Calculated properties

* Al<sub>2</sub>Co<sub>2</sub>Ni<sub>3</sub> in C2/m, no. 12: PBEsol (remark: without LO-TO splitting) highest Γ-point phonon frequency 363 1/cm